Computed values

Within hybrid DFT (HSE06), a (100)-oriented NiCo2TiSi2 surface (Pmn21) (d_slab = 3.6 Å) (remark: doubtful: it includes the strain energy of another functional's geometry) is found to have an E_surf of 2.17 J m⁻².
Within DFT (r2SCAN), the (010) surface of CdHgZn2Te4 (Cm) (8.8 Å film) is found to have an E_surf of 0.20 J m⁻².
Within DFT (LDA), a (010)-oriented Sc5SbSe4 surface (Immm) (d_slab = 9.7 Å) (remark: doubtful: it includes the strain energy of another functional's geometry) is found to have an E_surf of 1.08 J m⁻².
The (11-20) surface of V4AuAlC2 (P-6m2) (4.3 Å film) was studied in PET-MAD-S 1.6 (machine-learned potential), where its E_surf equals 2.69 J m⁻².